Computed values

formula & space group & case & theory & result \\
\hline
Ba2IrAl & #160 & - & HSE06 hybrid DFT & elastic constant C13 6.03 GPa; elastic constant C33 22.13 GPa; elastic constant C44 1.46 GPa; VRH Poisson's ratio 0.381; polycrystalline P-wave velocity 2.177 km/s; polycrystalline transverse sound velocity 0.955 km/s \\
LiLuS2 & R-3m & - & GGA-PBEsol & elastic constant C13 24.71 GPa; elastic constant C33 84.29 GPa; elastic constant C44 26.76 GPa; VRH Poisson's ratio 0.229; polycrystalline P-wave velocity 4.347 km/s; polycrystalline transverse sound velocity 2.578 km/s \\
1T-vanadium disulfide & - & - & DFT-LDA & elastic constant C13 25.57 GPa; elastic constant C33 68.44 GPa; elastic constant C44 33.13 GPa; VRH Poisson's ratio 0.193 \\
Ca2SnTe3 & P-3m1 & - & GGA-PBEsol & elastic constant C13 31.73 GPa; elastic constant C33 66.21 GPa; elastic constant C44 36.43 GPa; VRH Poisson's ratio 0.254; polycrystalline P-wave velocity 3.832 km/s; polycrystalline transverse sound velocity 2.202 km/s \\
IrPd2 & #139 & with the lattice vectors of CoPd2 & r2SCAN meta-GGA & elastic constant C13 277.9 GPa; elastic constant C33 420.6 GPa; elastic constant C44 153.6 GPa; VRH Poisson's ratio 0.341; polycrystalline P-wave velocity 5.475 km/s; polycrystalline transverse sound velocity 2.691 km/s \\
GaPbIO6 & P312 & - & r2SCAN meta-GGA & elastic constant C13 62.63 GPa; elastic constant C33 120.4 GPa; elastic constant C44 42.16 GPa; VRH Poisson's ratio 0.309; polycrystalline P-wave velocity 5.052 km/s; polycrystalline transverse sound velocity 2.654 km/s \\
CaZnSi & #187 & - & DFT-LDA & elastic constant C13 32.09 GPa; elastic constant C33 71.97 GPa; elastic constant C44 35.32 GPa; VRH Poisson's ratio 0.221; polycrystalline P-wave velocity 5.705 km/s; polycrystalline transverse sound velocity 3.416 km/s \\
AuSnSb & P3m1 & - & r2SCAN meta-GGA & elastic constant C13 55.89 GPa; elastic constant C33 90.32 GPa; elastic constant C44 34.03 GPa; VRH Poisson's ratio 0.363; polycrystalline P-wave velocity 2.985 km/s; polycrystalline transverse sound velocity 1.383 km/s \\